Computed values

Q: What does PET-OMat-S (machine-learned potential) give for a sheet of WReSe3S (remark: doubtful: the cell and its end members may not have kept one structure)?
A: The ΔE$_{mix}$ vs. isostructural 2D WReS$_4$ and 2D WReSe$_4$ is 2.255 meV atom⁻¹.